{"compound": "NaIrS2", "space_group": "R3m", "method": "DFT-r2SCAN", "mean electron effective mass [electron masses]": 0.37}
{"compound": "Li₂SrBr₄", "space_group": "C2/m", "method": "MN15-L", "mean electron effective mass [electron masses]": 0.44}
{"compound": "AsTeF", "space_group": "P63mc", "method": "DFT-PBEsol", "mean electron effective mass [electron masses]": 0.25}
{"compound": "WMo3Te8", "space_group": "Imm2", "method": "r2SCAN+rVV10", "remark": "doubtful", "mean electron effective mass [electron masses]": 0.50}